Simulation summary

hexagonal YHfB₄ (space group P6/mmm), (112̄4)-oriented surface | DFT-r2SCAN | work function: 3.40 eV
BiTeS (space group C2/m) | HSE06 with spin-orbit coupling | narrowing of HSE06's band gap by spin-orbit coupling: 0.08 eV
hexagonal LiSrAs (space group P6̄m2) | DD-RSH-CAM with spin-orbit coupling | computed excess of the least direct gap over the band gap by DD-RSH-CAM: 0.31 eV
tetragonal ScTiW₂ (space group P4/nmm) | DFT-r2SCAN | formation energy: 0.04 eV per atom
orthorhombic Ti₃BO (space group Pnma) | DFT-r2SCAN | volume: 11.5 Å³ per atom
orthorhombic ordered In₀.₅Al₀.₅Sb (space group Pna2₁) | r2SCAN+rVV10 | density: 5.04 g/cm³ | energy above competing phases: 7 meV/atom | cohesive energy: 3.21 eV/atom
orthorhombic W₈TcSi (space group Pmma) | DFT-r2SCAN | formation energy: -0.06 eV per atom
monoclinic LiAgSiS₃ (space group P2₁/c) | DFT-HSE06 | computed band gap: 3.43 eV
orthorhombic Mo₇Tc₂Pb (space group Cmcm) | r2SCAN+rVV10 | magnetic moment: 0.00 μB per atom
rhombohedral SrLa₂SnF₄ (space group R3̄m) | DFT-r2SCAN | volume: 21.3 Å³ per atom
hexagonal Ta₃C₂ (space group P6₃/mmc) | DFT-r2SCAN | density: 14.78 g/cm³ | energy above competing phases: 59 meV/atom | cohesive energy: 8.47 eV/atom | states at Fermi level: 0.47 per eV per atom
monoclinic NdSmGa₂O₆ (space group P2₁/m) | DFT-HSE06 (remark: 4f levels left out) | computed least direct gap: 5.72 eV
Dy3Rh4Ge13 (space group Pm-3n) | DFT-r2SCAN | density: 8.53 g/cm³ | energy above competing phases: 73 meV/atom | states at Fermi level: 0.27 per eV per atom
orthorhombic Li₂Si₂O₅ (space group Ccc2) | DFT-r2SCAN | bulk modulus: 82 GPa
YHfAu6 (space group P21/m), (001) surface | DFT-r2SCAN | surface energy: 1.13 J/m²
monoclinic PbTiO₄ (space group P2/c) | G0W0 from r2SCAN | computed band gap by G0W0: 2.96 eV